Computed values

InGaZnO<sub>4</sub> (amorphous, low density, 4.75 g/cm³), O atom (bonded to 2 In and 1 Ga; 3.92 Å from the defect) at an O vacancy (charge +2; the missing O was bonded to 3 In and 1 Ga; nearest metals In at 2.0 Å, In at 2.2 Å, Ga at 2.4 Å, In at 2.8 Å and Zn at 3.6 Å)
functional: DFT (r2SCAN)
remark: such values missed their lab check; a learned potential made the glass; includes a lasting rearrangement of the glass
¹⁷O quadrupole coupling C_Q (eQV_zz/h): 5.03 MHz
asymmetry parameter of the nuclear quadrupole interaction: 0.49

wurtzite AlN in P63mc, W on Al's site, charge 0, spin 3/2, about Cs symmetry, nucleus: Al with 4 N at 1.88 to 1.90 Å, 3.2 Å from the atom with the most spin
functional: DD-PBE0 on HSE06 geometries
remark: the ground state is unsure
aluminum-27 nuclear quadrupole coupling eQV_zz/h: -0.89 MHz
net spin within the atom's Voronoi cell: 0.010 electrons